α-tin monoxide, defect pair of the hydrogen interstitial and the hydrogen interstitial, charge 0, C4v symmetry by RPBE at r2SCAN's lattice -> bond length r(H–H) in the defect center 0.755 Å